Calculated properties

La6Au3N (P2_1/c) by r²SCAN -> formation energy -0.82 eV per atom
C4H5F2NO2 (P2_1/c) by r2SCAN+rVV10 -> nearest neighbours (H–N) 1.02 Å, nearest neighbours (C–H) 1.09 Å, nearest neighbours (C–O) 1.23 Å, nearest neighbours (C–F) 1.37 Å
YV2Co10 (Immm) by r²SCAN -> mean Bader basin volume (Y) 13.8 Å³, mean Bader basin volume (V) 10.4 Å³, mean Bader basin volume (Co) 12.6 Å³
NdPtSi (I4_1md) by r²SCAN -> field gradient Vzz (Si) 1.65 ×10²¹ V/m², field gradient's asymmetry (Si) 0.40
ADP (NH6PO4) (I-42d) by r²SCAN -> density 1.84 g/cm³; vs measured: density 1.8 g/cm³ (printed as specific gravity)
KCdCrF6 (P-31c) by r2SCAN+U -> nearest neighbours (Cr–F) 1.92 Å, nearest neighbours (Cd–F) 2.24 Å, nearest neighbours (K–F) 2.66 Å
Li8Mn2Pa2O11 (P1) by HSE -> calculated band gap 2.75 eV
Y7RuI12 (R-3) by r2SCAN+rVV10 -> formation energy -1.41 eV per atom
LaPt2Zn9 (I4_1/amd) by r²SCAN -> electrons per atom (filled shells, Zn 3d) 10, band centre from the Fermi level (filled shells, Zn 3d) -7.47 eV
Ag2SnSeS2 (Cmc2_1) by HSE -> calculated band gap 1.04 eV
La6PtSe2S3 (C2/m) by r2SCAN+rVV10 -> resistivity times mean free path along worst axis 68.4 ×10⁻¹⁶ Ω m²
Zr6NiAs2 (P-62m) by r²SCAN -> permittivity at 633 nm (ε1) 2.2, permittivity at 633 nm (ε2) 20
Zr2CoRh (P2_1/m) by r²SCAN -> log moment slope with log volume 6.47, hydrostatic bulk modulus 143 GPa
Li3NdSe3 (R-3) by r2SCAN shifted to the HSE06 gap (remark: 4f levels left out) -> onset of direct absorption at 1 per μm 3.57 eV, calculated onset above band gap 0.37 eV, onset of direct absorption at 10 per μm 3.70 eV, direct absorption at 589 nm 0.00 per μm, efficiency of an ideal solar cell 0.5 μm thick by direct absorption 0.9 %
Sr3ZnON2 (P4/mmm) by r²SCAN -> electrons per atom (filled shells, Zn 3d) 9.9, band centre from the valence band top (filled shells, Zn 3d) -7.09 eV, electrons per atom (filled shells, O 2p) 5.4, band centre from the valence band top (filled shells, O 2p) -2.94 eV, electrons per atom (filled shells, N 2p) 4.8, band centre from the valence band top (filled shells, N 2p) -1.67 eV
La3Cu2Zn (Cmmm) by r²SCAN -> resistivity times mean free path along worst axis 15.4 ×10⁻¹⁶ Ω m²
TlMnBrCl2 (P4/mmm) by r2SCAN+U+rVV10 shifted to the HSE06 gap -> refractive index at long wavelengths 2.02, electronic permittivity 4.08, refractive index at 589 nm 2.08, birefringence at long wavelengths 0.025, birefringence at 589 nm 0.030, Abbe number 24
TaRhPt3 (C2/c) by r²SCAN -> interband ε2 (0.5 eV) 122, interband ε2 (0.75 eV) 71, interband ε2 (1 eV) 47, interband ε2 (1.25 eV) 37, interband ε2 (1.5 eV) 32, interband ε2 (2 eV) 26
LaMgPt2Al (I-4m2) by r²SCAN -> electrons per atom (filled shells, La 5d) 2.1, band centre from the Fermi level (filled shells, La 5d) -2.89 eV, electrons per atom (filled shells, La 4f) 0.2, band centre from the Fermi level (filled shells, La 4f) -2.35 eV, electrons per atom (filled shells, Pt 5d) 9.1, band centre from the Fermi level (filled shells, Pt 5d) -3.67 eV
InSn3 (Immm), 119Sn Mössbauer spectrum by r²SCAN -> mean isomer shift against CaSnO3 or SnO2 2.53 mm/s
CaPbCdO2Cl2 (Cm) by r²SCAN -> electron effective mass 1.00 electron masses
Rb3CmP2S8 (P2_1) by r2SCAN+rVV10 -> nearest neighbours (P–S) 2.01 Å, nearest neighbours (Cm–S) 2.85 Å, nearest neighbours (Rb–S) 3.27 Å
BiGaRh2S6 (P2_1/m) by r²SCAN -> hole mass (at 9° from the normal to the bc plane) 0.70 m_e, hole mass (along b) 1.7 m_e, hole mass (at 9° from c) 3.1 m_e
Ag2NiInF7 (Imma) by r2SCAN+U shifted to the HSE06 gap -> refractive index at long wavelengths 1.58, electronic permittivity 2.51, refractive index at 589 nm 1.60, birefringence at long wavelengths 0.011, birefringence at 589 nm 0.011, Abbe number 49